DFT results

r2SCAN+rVV10 gives a Nb atom (bonded to 5 Cl, and to O of the surface) of intact adsorbed NbCl5 on α-cristobalite SiO2(101) with OSiMe3 and OH coverages of 2.4 and 2.4 nm⁻² (coverage 0.61 per nm²) (remark: one of several forms of this termination) a min. Nb-Cl bond distance of 2.27 Å, a longest Nb–Cl bond of 2.36 Å, a r(Nb_ads–O_surf) of 2.33 Å and a vertical distance above the highest heavy atom of the adsorbate-free surface of -1.2 Å.